First-principles data

TaNbC2 [Pmm2], on the lattice of TaNbN2; SCAN; DOS within ~0.2 eV of EF 0.684 states/eV per atom; average band velocity magnitude at EF 4.140 10⁵ m/s